{"formula": "alpha-cristobalite SiO₂ (101) surface carrying 4.9 × 10¹⁴ NH₂/cm²", "case": "loss peak (mostly the scissor of NH2 bonded to Si; the higher in wavenumber of 2 such) in the infrared difference spectrum (after less before, reacting groups only, field normal to the surface, 20 cm-1 line width) of the step N-H* + Hf(NEtMe)4 → N-Hf(NEtMe)3* + HNEtMe, 1.6 nm² cell", "xc": "r2SCAN+rVV10", "remark": "not checked against measurements; one of several forms of this termination; the product may have lower forms", "I_IR lost per cell (one line of equal height) [km/mol]": 18}
{"formula": "H-saturated Si(100)-2×1 (two H per dimer, one on each Si)", "case": "loss peak (mostly the Si-H stretch of SiH bonded to three Si) in the infrared difference spectrum (after less before, reacting groups only, field normal to the surface, 20 cm-1 line width) of the step Si-H* + Hf(NEtMe)4 → Si-NEtMe* + HfH(NEtMe)3, 1.2 nm² cell", "xc": "r2SCAN+rVV10", "remark": "not checked against measurements; this method's intensities are noisy on Si and Ge, and weak ones by twofold or more; the product may have lower forms", "I_IR lost per cell (one line of equal height) [km/mol]": 17}
{"formula": "hydroxylated m-HfO₂(-111) with 2.3 terminal and 2.3 bridging OH groups per nm²", "case": "loss peak (mostly the O-H stretch of hydrogen-bonded OH bonded to two Hf) in the infrared difference spectrum (after less before, reacting groups only, field normal to the surface, 20 cm-1 line width) of the step O-H* + ZnEt2 → O-ZnEt* + C2H6, 1.3 nm² cell", "xc": "r2SCAN+rVV10", "remark": "not checked against measurements; the product may have lower forms", "I_IR lost per cell (one line of equal height) [km/mol]": 38}